{"compound": "PtCo₄Ir₂", "space_group": "C2, no. 5", "method": "PBEsol", "remark": "doubtful: it relaxed to a cell whose proportions differ from the given one's by over 8%", "total magnetic moment per atom [μB per atom]": 0.71}
{"compound": "Ir₆HfSi₄", "space_group": "P6̄m2, no. 187", "system": "neutral Hf_Ir center (11-fold site), vs. pure elements, 33 atoms/cell", "method": "r2SCAN", "defect formation energy [eV]": 0.16}
{"compound": "KCN", "space_group": "Pmmn", "system": "(001) surface, 15.8 Å film", "method": "LDA", "computed direct band gap [eV]": 4.466}
{"compound": "BaSnZnSb2", "space_group": "Cc", "system": "S substituting for Sb (8-fold site), 1 in 12", "method": "HSE06", "substitutional energy [eV]": -0.45}
{"compound": "Al₂Co₁₀Mo₂NbTa", "space_group": "Imm2, no. 44", "method": "r2SCAN", "electronic density of states near the Fermi level (within about 0.4 eV) [states/eV per atom]": 0.811, "mixing enthalpy with respect to Amm2 TaMoCo₅Al and Amm2 NbMoCo₅Al [meV atom⁻¹]": 0.112}
{"compound": "BiSBr", "space_group": "P21/m", "system": "sheet, 1 layer", "method": "r²SCAN+D3(BJ)", "electron effective mass [m_0]": 0.30}
{"compound": "Ni₄CoHf", "space_group": "F4̄3m, no. 216", "method": "mBEEF", "electronic density of states near the Fermi level (within about 0.4 eV) [states/eV per atom]": 0.673, "spin polarisation of the electronic states near the Fermi level [%]": -31.20, "maximum atom-resolved spin moment [μB]": 1.803}
{"compound": "Zn₂AuY₃", "space_group": "P3̄m1, no. 164", "system": "(112̄0) slab, 5.0 Å thick film", "method": "PET-OMat-S (machine-learned potential)", "specific surface energy [J/m²]": 0.89}
{"compound": "Ni₂PdGe₂Si", "space_group": "P4mm, no. 99", "method": "r2SCAN", "elastic tensor component C33 [GPa]": 269.6, "elastic tensor component C44 [GPa]": 53.05, "νH": 0.347, "vL (polycrystal) [km/s]": 5.160, "aggregate shear-wave velocity VS [km/s]": 2.495, "θD from the mean sound velocity [K]": 347.1}
{"compound": "AgBO2", "space_group": "C2/c", "method": "PBEsol", "electron effective mass [m_0]": 0.71}
{"compound": "Ti₂ZrHf₃S₄Se₈", "space_group": "P1, no. 1", "method": "rVV10", "average volume per atom [Å³ per atom]": 23.9}
{"compound": "RbGeVCl6", "space_group": "P312", "system": "neutral Ge interstitial, 27-atom cell, from the pure elements", "method": "r2SCAN", "defect formation energy [eV]": 0.91}
{"compound": "NiCu₂Hf", "space_group": "Pmn2₁, no. 31", "method": "HSE06", "electronic density of states near the Fermi level (within about 0.4 eV) [states/eV per atom]": 0.360}
{"compound": "CoC₆N₆H₈O₂", "space_group": "C2/m, no. 12", "method": "r²SCAN+rVV10", "maximum atom-resolved spin moment [μB]": 2.662}
{"compound": "Ni₃PdGeSi", "space_group": "P3m1, no. 156", "system": "(112̄0) slab, 4.0 Å thick film", "method": "AM05", "work function Φ [eV]": 4.62}
{"compound": "GeSi₂", "space_group": "I4₁/amd, no. 141", "system": "(100) slab, slab thickness 7.8 Å, H-passivated", "method": "HSE12s", "computed electronic band gap [eV]": 1.85}
{"compound": "Ga₂ZnIr₄Fe", "space_group": "P4/mmm, no. 123", "system": "neutral Fe_Ir center, 32-atom supercell", "method": "r2SCAN", "electronic density of states near the Fermi level (within about 0.4 eV) [states/eV per atom]": 0.240, "spin polarisation of the electronic states near the Fermi level [%]": -0.68, "net magnetic moment of the simulation cell (spin only) [μB]": 19.26, "maximum atom-resolved spin moment [μB]": 3.403}
{"compound": "alpha-GeTe", "space_group": "R3m", "system": "Fe substituting for Ge, 6.25% Fe", "method": "HSE06", "computed largest eigenvalue gap in the neighborhood of the Fermi level [eV]": 0.832, "computed HOMO-LUMO energy gap ΔEHL [eV]": 0.832, "net magnetic moment of the simulation cell (spin only) [μB]": 4, "maximum atom-resolved spin moment [μB]": 3.634, "experiment": "undoped GeTe (R3m): optical gap 0.5 eV"}
{"compound": "Cu₂NaH₂Se₂O₁₀", "space_group": "C2/m, no. 12", "system": "neutral V_Cu center, vs. pure elements, 34 atoms/cell", "method": "r2SCAN", "defect formation energy [eV]": 4.68}
{"compound": "IrMnBaAs₂", "space_group": "I4̄m2, no. 119", "method": "r2SCAN", "remark": "not the ground state", "lattice parameter along the a axis [angstrom]": 4.044, "cell parameter along the c axis [angstrom]": 13.29, "mass density [g/cm3]": 8.167, "average distance from each atom to its closest neighbor [angstrom]": 2.672, "minimum atomic pair distance r_min [angstrom]": 2.485}
{"compound": "beta-MoSi₂", "space_group": "P6₂22, no. 180", "system": "Ga_Mo center, on 1 of 9 sublattice sites", "method": "r²SCAN+D3(BJ)-ATM+SOC", "computed HOMO-LUMO energy gap ΔEHL [eV]": 0.000}
{"compound": "Ti₅B₂Se", "space_group": "I4/mcm, no. 140", "system": "neutral Hᵢ center, vs. pure elements, 32 atoms/cell", "method": "r2SCAN", "defect formation energy [eV]": -1.11}
{"compound": "D022 Pd₃V", "system": "(100) slab, 7.6 Å thick film", "method": "PBEsol", "remark": "not the ground state", "electronic density of states near the Fermi level (within about 0.2 eV) [states/eV per atom]": 1.009, "spin polarisation of the electronic states near the Fermi level [%]": 40.77, "maximum atom-resolved spin moment [μB]": 1.273}
{"compound": "Pt₂RhTa₃", "space_group": "P4/mmm, no. 123", "method": "PET-MAD-S 1.6 (machine-learned potential)", "average volume per atom [Å³ per atom]": 16.0}